According to DD-PBE0 on HSE06 geometries, the carbon–carbon complex (C_{O}–C_{O}) in monoclinic hafnium dioxide (charge +1, spin 1/2, on the O site with 3 Hf at a mean 2.08 Å and the O site with 3 Hf at a mean 2.08 Å, about C1 symmetry, nucleus: Hf with 6 O at 2.04 to 2.25 Å and 1 C at 2.33 Å, 3.25 Å from the atom with the most spin) (remark: hardly checked against measurements for such a metal; the orbital term is left out, and may be large; the isotropic part lacks core polarization) has a Hf-177 isotropic HFCC of 57.0 MHz and an axial part (A∥ − A_iso)/2 of the ¹⁷⁷Hf hyperfine tensor of 4.62 MHz.